Formula & Symmetry & Case & Method & Bulk modulus [GPa] \\
\hline
Ta4Ru & I4/m & - & DFT-r2SCAN & 230 \\
MnTiSb2 & P-3m1 & on the lattice of MnHfSb2 & PET-OMat-S (machine-learned potential) & 44 \\
NbCo2Pb & Fm-3m & - & MACE-MPA-0 (machine-learned potential) & 166 \\
Ag$_{4}$SbBi & F-43m & - & DFT-r2SCAN & 81 \\
Mg6GaAl & P4/mmm & - & DFT-r2SCAN & 49 \\
Nb$_{6}$Ga$_{2}$C & I4/mmm & - & PET-OMat-S (machine-learned potential) & 170 \\
TiOF$_{2}$ & P4/mmm & - & DFT-PBEsol & 140 \\
Rb3CrH6 & Fm-3m & - & N12 & 22 \\
W$_{4}$Ir$_{3}$RhCo$_{2}$ & C2 & - & MACE-MPA-0 (machine-learned potential) & 277 \\
Zr$_{4}$FeCu$_{3}$ & P4/mmm & - & DFT-PBEsol & 136 \\
FePt$_{9}$Cu$_{2}$ & P4/mmm & - & PET-OMat-S (machine-learned potential) & 204 \\
PbZrN2 & R-3m & - & SevenNet-0 (machine-learned potential) & 152 \\